Computed values

| Crystal | System | Method | Remark | Electron affinity [eV] |
|---|---|---|---|---|
| SnSSe | sheet, +6% biaxial strain in its plane | PBE+D3 | doubtful | 5.40 |